Simulation summary

derived from HSE06, and from the study of self-trapping (r²SCAN+rVV10, with the carrier's self-interaction removed), with any spin-orbit correction predicts that vanadium pentafluoride (VF₅) (space group P4̄, tetragonal) has a calculated band gap, with any spin-orbit shift, less the depth of the self-trapped electron's level of 2.11 eV.
DFT-HSE06 predicts that Pb₂PtSn₃O₁₂ (lead platinum tin oxide) (space group P2/c, monoclinic) has a calculated band gap of 1.4 eV.
When Nb2O5 (phase not stated) is measured, the formation enthalpy is -1905.8 kJ/mol, or -2.8218 eV/atom. DFT-r2SCAN predicts that R-niobium pentoxide (space group C2/m, monoclinic) has a formation energy of -2.9 eV/atom.
r²SCAN+rVV10, against HSE06's band edges gives Al-site Be (BeAl) in Al₇As₃S₆ (space group F222, orthorhombic) a dopant acceptor level above the valence-band top of 0.80 eV and a defect's deepest level, from the nearer band edge of 0.80 eV.